First-principles data

formula, symmetry, method, ⟨d⟩ from the Ca site to its 3 NNs [Å]
SrCaZr3O8, Cm, HSE, 2.385